Calculated properties

HSE06 on r2SCAN geometries predicts that an In atom (bonded to 4 O; 3.16 Å from the defect) at an O vacancy (charge +2; the missing O was bonded to 1 In, 1 Ga and 1 Zn; nearest metals Zn at 2.4 Å, In at 2.5 Å, Ga at 2.7 Å, Zn at 3.0 Å and In at 3.2 Å) in a-InGaZnO₄ (low density, 5.53 g/cc) (remark: such values missed their lab check, which had only other elements; a learned potential made the glass) has a quadrupole coupling C_Q of ¹¹⁵In of 300 MHz.